First-principles data

HSE gives Ca2GaVO6 (No. 14) a calculated energy gap of 3.30 eV. r2SCAN+rVV10 predicts that Sr2LaSb2 (No. 164) has a mean interband ε″ (800–2500 nm) of 4.9. r²SCAN predicts that La2Rh3 (No. 43) has a mean interband ε″ (800–2500 nm) of 41. r2SCAN+U gives CaCo2O4 (Cmcm) a hole effective mass along the b axis of 2.2 m_0, an effective mass of holes in the c direction of 2.3 m_0 and an effective mass of holes in the a direction of 2.8 m_0. r²SCAN gives Cr4InGeN2 (No. 187) an unscreened free-carrier plasma energy ħω_p of 2.61 eV, a lowest principal unscreened plasma frequency of 0.93 eV, a first (lowest) plasmon energy of 14.62 eV, a solar energy absorption of an opaque layer of 47 %, a visible transmittance T_vis at a film thickness of 10 nm of 23 % and a width of the hyperbolic region of 0.00 eV. r2SCAN+rVV10 gives PbS3 (No. 11) an elastic stiffness constant C11 of 58.6 GPa, an elastic stiffness constant C12 of 14.4 GPa, an elastic stiffness constant C13 of -0.4 GPa, an elastic stiffness constant C22 of 50.1 GPa, an elastic stiffness constant C23 of 22.6 GPa and an elastic stiffness constant C33 of 26.1 GPa. r2SCAN+U shifted to the HSE06 gap predicts that SrAcMo2O8 (No. 119) has a long-wavelength index of refraction of 2.02, a high-frequency relative permittivity of 4.08, a refractive index n (λ = 589 nm) of 1.97, a Δn (long-wavelength limit) of 0.127, a birefringence Δn at 589 nm of 0.126 and an energy at which direct absorption first reaches 1 per micrometre of 1.38 eV. r2SCAN+rVV10 predicts that NaPb2PuBr8 (No. 2) has a spacing between the uppermost valence band and the next one of like spin of 0.15 eV and a ΔE to VB top of opposite spin of 0.96 eV. r2SCAN+rVV10 predicts that TlHgInF2 (No. 11) has an E above hull of 91 meV/atom, an atomisation energy per atom of 2.97 eV/atom, a mass per unit volume of 8.35 g/cm³ and a spin-orbit-corrected formation energy per atom of -1.431 eV/atom. r²SCAN gives CsUO2(SeO3)Cl (No. 14) an average net Bader charge per Cs atom of 0.91 e, an average net Bader charge per U atom of 3.03 e, an average net Bader charge per Se atom of 2.08 e, an average net Bader charge per Cl atom of -0.70 e and an average net Bader charge per O atom of -1.07 e. r²SCAN predicts that YSc5 (No. 155) has a maximum ρλ over the transport axes of 29.6 ×10⁻¹⁶ Ω m² and a transport spin polarisation of 13 %. r²SCAN predicts that MnIrZn2 (No. 139) has a mean atoms-in-molecules (AIM) basin volume for Mn of 10.9 Å³, a mean atoms-in-molecules (AIM) basin volume for Ir of 20.5 Å³ and a mean atoms-in-molecules (AIM) basin volume for Zn of 11.9 Å³.